Task: estimate the r2SCAN result for Sc3Sn2Si3 in P-62m (remark: doubtful: the cell and its end members may not have kept one structure).
Answer: mixing enthalpy with respect to P-62m Sc3Si5 and P-62m Sc3Sn5 103.1 meV per atom

Task: estimate the r2SCAN result for Sc3Sn3Si2 in P-62m (remark: doubtful: the cell and its end members may not have kept one structure).
Answer: mixing enthalpy with respect to P-62m Sc3Si5 and P-62m Sc3Sn5 17.75 meV per atom

Task: estimate the r2SCAN result for Sc3Sn4Si in P-6 (remark: doubtful: the cell and its end members may not have kept one structure).
Answer: mixing enthalpy with respect to P-62m Sc3Si5 and P-62m Sc3Sn5 15.15 meV per atom